Calculated properties

Within HSE06, Cu1 Hg1 In1 Te3 (Cm) is found to have a theoretical band gap of 0.55 eV.
Ca4 Mg1 Se2 Te3 (C2/m) was studied in G0W0 with spin-orbit coupling, where its theoretical band gap equals 3.35 eV.
Ge2 Mo4 Si2 Zr3 (Immm) was studied in r2SCAN, where its theoretical band gap equals 0.00 eV.
Within HSE06, Ba1 Sc2 Te4 (P2/m) is found to have a theoretical band gap of 0.94 eV.